Computed values

Crystal & System & Theory & Remark & Result \\
\hline
amorphous In-Zn-O with In:Zn = 5:1 & In atom (bonded to 5 O and 1 H; to 5 O without the defect; 2.00 Å from the defect) at an O vacancy with one H 4.1 Å away (charge +1; as H on metal; the missing O was bonded to 4 In; the metals nearest to the vacant site are In at 2.2 Å, In at 2.3 Å, In at 2.5 Å, In at 2.7 Å and Zn at 2.9 Å) & r2SCAN & not checked against measurements; a learned potential made the glass; without the cell's charged background, about 0.2 eV higher per unit of positive charge; with the core hole its sign may differ & initial-state In 1s binding-energy shift (relative to its element's mean in the defect-free film) 0.08 eV; initial-state In 1s binding-energy shift (relative to the same atom without the defect) -0.04 eV \\
amorphous In-Ga-O with In:Ga = 2:1 & In atom (bonded to 4 O; to 5 O without the defect; 2.75 Å from the defect) at two interstitial H from a split H2 (charge 0; as one H on metal and a hydroxyl; the metals nearest to either H are In at 1.8 Å, Ga at 2.6 Å, In at 2.7 Å, In at 2.7 Å and In at 2.8 Å) & r2SCAN & not checked against measurements; a learned potential made the glass; with the core hole its sign may differ & initial-state In 1s binding-energy shift (relative to its element's mean in the defect-free film) 0.68 eV; initial-state In 1s binding-energy shift (relative to the same atom without the defect) 0.64 eV \\
non-crystalline In–Ga–Zn oxide with [In]:[Ga]:[Zn] = 1:4:1 & In atom (bonded to 5 O; to 6 O without the defect; 3.09 Å from the defect) at interstitial H (charge -1; as a hydroxyl; nearest metals Zn at 2.4 Å, Ga at 2.5 Å, Zn at 2.6 Å, Ga at 2.6 Å and In at 3.1 Å) & r2SCAN & not checked against measurements; a learned potential made the glass; metals trap two of the electrons, and in HSE06 such forms are almost never as stable as charge +1; includes a lasting rearrangement of the glass; without the cell's charged background, about 0.2 eV higher per unit of positive charge; with the core hole its sign may differ & initial-state In 1s binding-energy shift (relative to its element's mean in the defect-free film) -0.09 eV; initial-state In 1s binding-energy shift (relative to the same atom without the defect) 0.46 eV \\
amorphous In-Ga-O with In:Ga = 1:5 & In atom (bonded to 5 O; to 6 O without the defect; 3.62 Å from the defect) at an O vacancy holding one H (charge -1; as H on metal; the missing O was bonded to 1 In and 2 Ga; nearest metals Ga at 1.3 Å, Ga at 2.0 Å, In at 2.2 Å, Ga at 3.5 Å and Ga at 3.6 Å) & r2SCAN & not checked against measurements; a learned potential made the glass; metals trap two of the electrons, and in HSE06 such forms are almost never as stable as charge +1; without the cell's charged background, about 0.2 eV higher per unit of positive charge; with the core hole its sign may differ & initial-state In 1s binding-energy shift (relative to its element's mean in the defect-free film) 0.14 eV; initial-state In 1s binding-energy shift (relative to the same atom without the defect) -0.03 eV \\
amorphous In-Ga-O with In:Ga = 1:2 & In atom (neighbours O at 2.02, 2.07, 2.10, 2.20 and 2.30 Å; nearest metal Ga at 3.01 Å; 2.72 Å from the defect) at an O vacancy (charge +2; the missing O was bonded to 3 In and 1 Ga; nearest metals Ga at 2.3 Å, In at 2.3 Å, In at 2.4 Å, In at 2.7 Å and Ga at 2.9 Å) & r2SCAN & not checked against measurements; a learned potential made the glass; without the cell's charged background, about 0.2 eV higher per unit of positive charge; with the core hole its sign may differ & initial-state In 1s binding-energy shift (relative to its element's mean in the defect-free film) 0.09 eV; initial-state In 1s binding-energy shift (relative to the same atom without the defect) 0.20 eV \\
amorphous In-Ga-Zn oxide (In:Ga:Zn = 2:1:3) & In atom (bonded to 6 O; 3.94 Å from the defect) at interstitial H (charge -1; as a hydroxyl; nearest metals Zn at 2.5 Å, Zn at 2.6 Å, Zn at 2.6 Å, Ga at 2.7 Å and In at 2.7 Å) & r2SCAN & not checked against measurements; a learned potential made the glass; it may ionize in a larger cell; metals trap two of the electrons, and in HSE06 such forms are almost never as stable as charge +1; without the cell's charged background, about 0.2 eV higher per unit of positive charge; with the core hole its sign may differ & initial-state In 1s binding-energy shift (relative to its element's mean in the defect-free film) 0.22 eV; initial-state In 1s binding-energy shift (relative to the same atom without the defect) 0.16 eV \\
non-crystalline In–Ga–Zn oxide with [In]:[Ga]:[Zn] = 2:3:1 & In atom (neighbours O at 2.11, 2.12, 2.12, 2.14, 2.25 and 2.29 Å; nearest metal Zn at 2.79 Å), quenched, defect-free, sample ID 3 & r2SCAN & not checked against measurements; a learned potential made the glass & initial-state In 1s binding-energy shift (relative to its element's mean in the defect-free film) -0.18 eV \\
amorphous In-Ga-Zn oxide (In:Ga:Zn = 3:1:1) & In atom (bonded to 5 O; to 6 O without the defect; 2.28 Å from the defect) at an O vacancy with one H 2.8 Å away (charge -1; as H on metal; the missing O was bonded to 3 In; the metals nearest to the vacant site are In at 1.6 Å, In at 1.8 Å, In at 2.3 Å, In at 3.2 Å and Ga at 3.6 Å) & r2SCAN & not checked against measurements; a learned potential made the glass; it may ionize in a larger cell; metals trap two of the electrons, and in HSE06 such forms are almost never as stable as charge +1; without the cell's charged background, about 0.2 eV higher per unit of positive charge; with the core hole its sign may differ & initial-state In 1s binding-energy shift (relative to its element's mean in the defect-free film) 0.25 eV; initial-state In 1s binding-energy shift (relative to the same atom without the defect) 0.67 eV \\
amorphous In-Ga-Zn oxide (In:Ga:Zn = 10:1:1) & In atom (bonded to 6 O; 3.91 Å from the defect) at an O vacancy with one H 2.1 Å away (charge -1; as H on metal; the missing O was bonded to 3 In and 1 Zn; the metals nearest to the vacant site are In at 1.6 Å, In at 1.8 Å, Zn at 2.4 Å, In at 2.8 Å and In at 3.5 Å) & r2SCAN & not checked against measurements; a learned potential made the glass; it may ionize in a larger cell; metals trap two of the electrons, and in HSE06 such forms are almost never as stable as charge +1; without the cell's charged background, about 0.2 eV higher per unit of positive charge; with the core hole its sign may differ & initial-state In 1s binding-energy shift (relative to its element's mean in the defect-free film) 0.16 eV; initial-state In 1s binding-energy shift (relative to the same atom without the defect) 0.07 eV \\
amorphous In-Ga-Zn oxide (In:Ga:Zn = 5:1:3) & In atom (neighbours O at 2.06, 2.13, 2.16 and 2.20 Å; H at 1.85 Å; nearest metal Zn at 3.10 Å; 1.85 Å from the defect) at an O vacancy holding one H (charge -1; as H on metal; the missing O was bonded to 4 In; nearest metals In at 1.8 Å, In at 1.9 Å, In at 2.1 Å, In at 2.8 Å and Ga at 3.7 Å) & r2SCAN & not checked against measurements; a learned potential made the glass; it may ionize in a larger cell; metals trap two of the electrons, and in HSE06 such forms are almost never as stable as charge +1; without the cell's charged background, about 0.2 eV higher per unit of positive charge; with the core hole its sign may differ & initial-state In 1s binding-energy shift (relative to its element's mean in the defect-free film) 0.16 eV; initial-state In 1s binding-energy shift (relative to the same atom without the defect) -0.17 eV \\
amorphous In-Zn-O with In:Zn = 2:1 & In atom (with a share of the trapped electrons; neighbours O at 2.13, 2.18, 2.20 and 2.23 Å; nearest metal In at 2.85 Å; 1.86 Å from the defect) at an O vacancy holding one H (charge -1; as H on metal; the missing O was bonded to 3 In; nearest metals In at 1.9 Å, In at 2.0 Å, In at 2.7 Å, Zn at 3.0 Å and Zn at 3.1 Å) & r2SCAN & not checked against measurements; a learned potential made the glass; it may ionize in a larger cell; metals trap two of the electrons, and in HSE06 such forms are almost never as stable as charge +1; without the cell's charged background, about 0.2 eV higher per unit of positive charge; with the core hole its sign may differ & initial-state In 1s binding-energy shift (relative to its element's mean in the defect-free film) 0.10 eV; initial-state In 1s binding-energy shift (relative to the same atom without the defect) 0.46 eV \\
amorphous In-Zn-O with In:Zn = 1:1 & In atom (bonded to 5 O; to 6 O without the defect; 3.23 Å from the defect) at interstitial H (charge +1; as a hydroxyl; nearest metals In at 2.6 Å, In at 2.7 Å, In at 2.8 Å, Zn at 3.0 Å and In at 3.1 Å) & r2SCAN & not checked against measurements; a learned potential made the glass; without the cell's charged background, about 0.2 eV higher per unit of positive charge; with the core hole its sign may differ & initial-state In 1s binding-energy shift (relative to its element's mean in the defect-free film) 0.24 eV; initial-state In 1s binding-energy shift (relative to the same atom without the defect) 0.22 eV \\
non-crystalline In–Ga–Zn oxide with [In]:[Ga]:[Zn] = 4:1:1 & In atom (with a share of the trapped electrons; neighbours O at 2.08, 2.13, 2.27 and 2.44 Å; nearest metal In at 2.90 Å; 1.73 Å from the defect) at an O vacancy (charge 0; the missing O was bonded to 3 In; nearest metals In at 1.7 Å, In at 2.1 Å, In at 2.5 Å, In at 3.1 Å and In at 3.1 Å) & r2SCAN & not checked against measurements; a learned potential made the glass; it may ionize in a larger cell; with the core hole its sign may differ & initial-state In 1s binding-energy shift (relative to its element's mean in the defect-free film) 0.47 eV; initial-state In 1s binding-energy shift (relative to the same atom without the defect) 0.46 eV \\
amorphous InGaZnO4 (cooled at 3 K/ps) & In atom (bonded to 4 O and 1 H; to 5 O without the defect; 1.93 Å from the defect) at an O vacancy with one H 2.2 Å away (charge -1; as H on metal; the missing O was bonded to 1 In, 1 Ga and 2 Zn; the metals nearest to the vacant site are Ga at 1.7 Å, Zn at 1.8 Å, Zn at 2.3 Å, In at 2.4 Å and Zn at 2.9 Å) & r2SCAN & not checked against measurements; a learned potential made the glass; metals trap two of the electrons, and in HSE06 such forms are almost never as stable as charge +1; without the cell's charged background, about 0.2 eV higher per unit of positive charge; with the core hole its sign may differ & initial-state In 1s binding-energy shift (relative to its element's mean in the defect-free film) 0.11 eV; initial-state In 1s binding-energy shift (relative to the same atom without the defect) 0.35 eV \\
amorphous In-Ga oxide (In:Ga = 3:1) & In atom (bonded to 4 O and 1 H; to 5 O without the defect; 1.93 Å from the defect) at an O vacancy with one H 3.7 Å away (charge -1; as H on metal; the missing O was bonded to 2 In and 1 Ga; the metals nearest to the vacant site are In at 2.0 Å, In at 2.0 Å, In at 3.4 Å, In at 3.4 Å and In at 3.5 Å) & r2SCAN & not checked against measurements; a learned potential made the glass; metals trap two of the electrons, and in HSE06 such forms are almost never as stable as charge +1; without the cell's charged background, about 0.2 eV higher per unit of positive charge; with the core hole its sign may differ & initial-state In 1s binding-energy shift (relative to its element's mean in the defect-free film) -0.13 eV; initial-state In 1s binding-energy shift (relative to the same atom without the defect) -0.26 eV \\
amorphous In-Ga-O with In:Ga = 1:1 & In atom (bonded to 5 O; 2.58 Å from the defect) at interstitial H (charge +1; as a hydroxyl; nearest metals In at 2.4 Å, Ga at 2.4 Å, Ga at 2.5 Å, In at 2.6 Å and In at 3.8 Å) & r2SCAN & not checked against measurements; a learned potential made the glass; without the cell's charged background, about 0.2 eV higher per unit of positive charge; with the core hole its sign may differ & initial-state In 1s binding-energy shift (relative to its element's mean in the defect-free film) 0.09 eV; initial-state In 1s binding-energy shift (relative to the same atom without the defect) 0.20 eV \\